[r²SCAN] Al7BN8 (Cm), Ag on B's site, an ordered alloy (remark: this charge state isn't settled): Bader charge of the Ag atom (defect charge +1) = 0.76 e, Bader charge of the Ag atom (defect charge 0) = 0.68 e
[r²SCAN] orthorhombic Ta₃N₅ (Cmcm), Agᵢ: Bader charge of the Ag atom (defect charge +3) = 0.73 e, Bader charge of the Ag atom (defect charge +1) = 0.52 e